Task: estimate the PBE result for TiVO4 in Cmmm (-0.75% biaxial strain in the (100) plane).
Answer: largest O–ligand distance in the first coordination shell 2.002 angstrom and (100) out-of-plane strain 0.256 %

Task: estimate the PBE+D3(BJ) result for AsNbO₄ in Pmn2₁ (+2.4% uniaxial strain along [001]).
Answer: largest O–ligand distance in the first coordination shell 2.054 angstrom and average strain perpendicular to the loading direction -0.079 %